Calculated properties

ordered Ga₀.₇₅Al₀.₂₅As₀.₅Sb₀.₅ (space group P3m1, No. 156) | PET-MAD-S 1.6 (machine-learned potential) | formation energy: -0.33 eV/atom
LaO₃Sb (space group P2₁/m, No. 11) | DFT-LDA (remark: doubtful: it includes the strain energy of another functional's geometry) | formation energy: -2.64 eV/atom
HfOS₃Zr (space group Immm, No. 71), ordering with Imm2 symmetry, 57% of pairs unlike | DFT (PBE) | formation energy: -1.80 eV/atom
Ag₃CMg (space group Pm3̄m, No. 221) | DFT (PBEsol) | formation energy: 0.52 eV/atom
Ga3Al2Sb3Bi2 (space group R3m) | PET-OMat-S (machine-learned potential) | formation energy: -0.04 eV/atom
C₂TaV (space group P4/mmm, No. 123) | WC | formation energy: -0.53 eV/atom
Hf₅NSi₄ (space group R3̄m, No. 166) | DFT (PBEsol) | formation energy: -0.73 eV/atom
lanthanum orthotantalate (space group C2/m, No. 12) | AM05 | formation energy: -3.19 eV/atom
BiSbSe₂Te (space group R3m, No. 160) | PBE+D3(BJ) | formation energy: -0.28 eV/atom
Ca2GeO4 (space group Pbam) | DFT (r2SCAN) | formation energy: -2.71 eV/atom
calcium carbonate (space group Pnma, No. 62) | r2SCAN+D3(BJ) (remark: doubtful: it includes the strain energy of another functional's geometry) | formation energy: -2.46 eV/atom [expt.: formation enthalpy -1207 kJ/mol, or -2.502 eV/atom (orthorhombic)]
GeHfO₈Si₂ (space group P1̄, No. 2) | DFT-LDA (remark: doubtful: it includes the strain energy of another functional's geometry) | formation energy: -2.90 eV/atom
F₆Mn₄O (space group Ccce, No. 68) | PBE+U | formation energy: -2.77 eV/atom
ScLuTi2O6 (space group P-3m1) | WC (remark: doubtful: it includes the strain energy of another functional's geometry) | formation energy: -3.36 eV/atom
half-Heusler BiLuPt | RPBE | formation energy: -0.94 eV/atom
Ge₂NiPd₂Pt (space group P6̄m2, No. 187) | DFT (PBE) (remark: doubtful: it includes the strain energy of another functional's geometry) | formation energy: -0.32 eV/atom
ordered W₀.₇₅Mo₀.₂₅ (space group Cmmm, No. 65) | WC (remark: doubtful: it includes the strain energy of another functional's geometry) | formation energy: 0.00 eV/atom
barium aluminum niobate (space group P4/mmm, No. 123) | DFT (PBEsol) (remark: doubtful: it includes the strain energy of another functional's geometry) | formation energy: -2.98 eV/atom
CuAu-ordered Ga₀.₅Al₀.₅N | MACE-MPA-0+D3(BJ) (machine-learned potential) | formation energy: -1.08 eV/atom
strontium iron niobate (space group P4/mmm, No. 123) | DFT (r2SCAN) | formation energy: -2.87 eV/atom
Al₂P₇Sc₅ (space group C2/m, No. 12) | SevenNet-l3i5 (machine-learned potential) | formation energy: -1.13 eV/atom
In₃Te₄ (space group Fd3̄m, No. 227) | PBE+D3 | formation energy: -0.25 eV/atom
ordered Hf₀.₅Zr₀.₅N (space group P4/mmm, No. 123) | PET-OMat-S (machine-learned potential) | formation energy: -1.81 eV/atom
GeO₄Ti (space group F4̄3m, No. 216) | revPBE | formation energy: -2.13 eV/atom